Calculated properties

Ag4TeSe [P21] / r2SCAN+D4 (remark: doubtful: it includes the strain energy of another functional's geometry) / energy of mixing ΔE<sub>mix</sub> (reference states: Ag<sub>2</sub>Te and Ag<sub>2</sub>Se, both in space group P212121) 4.844 meV atom⁻¹